According to r2SCAN, high-pressure cubic PdF2 has an E_form of -1.41 eV per atom. Experimentally, it has a formation enthalpy of -495 kJ/mol, or -1.71 eV/atom (cubic (fluorite-type)).